Simulation summary

Q: What does GGA-PBEsol give for the (110) surface of half-Heusler MgCuSn (slab thickness = 8.7 Å)?
A: The average nearest-neighbor distance is 2.624 Å, the geometric slab thickness excluding atomic radii is 6.638 Å and the shortest interatomic distance is 2.591 Å.

Task: estimate the rev-vdW-DF2 result for a nanosheet of orthorhombic CrOCl [Pmmn, No. 59] (2 layers thick).
Answer: average nearest-neighbor distance 2.091 Å, distance between the outermost atomic planes 12.86 Å and average interlayer distance d 7.774 Å